DFT results

SOGGA predicts that PtAu5 [P-62m] has a D(E) averaged from about 0.2 eV below to about 0.2 eV above EF of 0.344 states/eV per atom. MACE-MPA-0 (machine-learned potential) gives Cr5Ir [P4/mmm] (biaxial ε∥ = -3%, (001) plane) a volume per atom of 12 Å³ per atom. DFT (r2SCAN) gives Fe3B2 [P4/mbm] (remark: doubtful: it includes the strain energy of another functional's geometry) a heat of formation of -0.2 eV/atom. DFT (LDA) gives MoCo [R-3m] (remark: not the ground state) a heat of formation of 0.2 eV/atom. DFT (r2SCAN) predicts that a sheet of vanadium tribromide (same cell size and shape as VCl3) has a VBM depth below vacuum of 6.0 eV. DFT-PBEsol predicts that Pd2AgSn [P4/mmm] has an elastic stiffness c13 of 145.4 GPa, an elastic stiffness c33 of 181.2 GPa, an elastic stiffness c44 of 66.39 GPa, a ν_VRH of 0.380, a speed of sound (longitudinal, polycrystalline) of 4.291 km/s and a shear sound speed (polycrystalline) of 1.889 km/s. DFT-PBEsol predicts that NbPd2Al [P6_3/mmc] has a D(E) averaged from about 0.2 eV below to about 0.2 eV above EF of 0.660 states/eV per atom. DFT (r2SCAN) predicts that GaBSi4Sb2 [I-4] has a heat of formation of 0.1 eV/atom. DFT (r2SCAN) gives AgZnTe2 [I-42d] (+3% strain along the [110] axis, no transverse cell relaxation) a D(E) averaged from about 0.2 eV below to about 0.2 eV above EF of 0.672 states/eV per atom, a strain energy per atom of 5.249 meV/atom and a tension-positive uniaxial stress of 1.954 GPa. HSE06+D3 predicts that C4H6N4O3S2 [P-1] (at a pressure of 3 GPa) has a calculated smallest valence-to-conduction band gap at the same k-point of 4.399 eV. DFT (r2SCAN) gives AgAlSeSO8 [C2/m] (C2/m configuration, 100% heteroatomic pairs) an energy relative to the ordered Cm structure of -3.072 meV/atom. WC predicts that BiVF6 [R-3] (same cell size and shape as BiCrF6) (remark: doubtful: it relaxed to a cell whose proportions differ from the given one's by over 8%) has a D(E) averaged from about 0.2 eV below to about 0.2 eV above EF of 0.871 states/eV per atom, an electron spin polarization in an energy window around EF of 100 % and a max. atomic spin moment ms of 1.804 μB. DFT (r2SCAN) predicts that Cs2PbF6 [Fm-3m] has a calculated density of 4.935 g/cm^3, a ⟨dNN⟩ of 2.341 Å, a cell parameter a of 9.245 Å and an average of the 6 shortest interatomic distances from the Pb site of 2.074 Å. DFT-PBEsol gives ordered In0.75Al0.25Sb [C2/m] (C2/m configuration, 46% heteroatomic pairs) a volume per atom of 26 Å³ per atom. DFT (r2SCAN) gives K2HfTaO6 [P4/mmm] a heat of formation of -2.9 eV/atom. DFT (r2SCAN) predicts that Sc5OsPd4 [P4/mmm] has a calculated density of 7.955 g/cm^3, a ⟨dNN⟩ of 2.814 Å, a cell parameter a of 3.263 Å, a cell parameter along the c axis of 16.49 Å and an average of the 8 shortest interatomic distances from the Os site of 2.770 Å.